DFT results

AlB2 (P6/mmm); DFT (PBE); V/N: 8.6 Å³/atom